First-principles data

r2SCAN gives tetragonal Cu3 Ge4 In1 Sr2 in P-4m2, no. 115 a bulk modulus of 73 GPa. r2SCAN+U gives monoclinic Ca1 Mn1 O7 P2 in P21/c, no. 14 a hole mass (at 13° from [101]) of 27 m_e. r2SCAN predicts that W5RuPt4 in P4/mmm has a mean Bader basin volume (W) of 13.8 Å³, a mean Bader basin volume (Ru) of 14.7 Å³ and a mean Bader basin volume (Pt) of 17.0 Å³. r2SCAN gives hexagonal C2 Cu1 Sc3 in P63/mmc, no. 194 an electrons per atom (filled shells, Sc 3d) of 1.7, an electrons per atom (filled shells, Cu 3d) of 9.8, a band centre from the Fermi level (filled shells, Cu 3d) of -2.66 eV, an electrons per atom (filled shells, C 2p) of 3.5 and a band centre from the Fermi level (filled shells, C 2p) of -1.26 eV. r2SCAN predicts that cubic Fe4 Ir1 Mo1 in F-43m, no. 216 has a permittivity at 633 nm (ε1) of 1.3 and a permittivity at 633 nm (ε2) of 41. HSE06 predicts that Rb2Li2RhO4 in C2/m has a theoretical band gap of 1.6 eV. r2SCAN gives trigonal Ba2 C2 Ni1 in P-3m1, no. 164 a volume of 23 Å³ per atom. r2SCAN predicts that Sc3Ni4Si4 in Immm has a resistivity times mean free path along worst axis of 33.9 ×10⁻¹⁶ Ω m².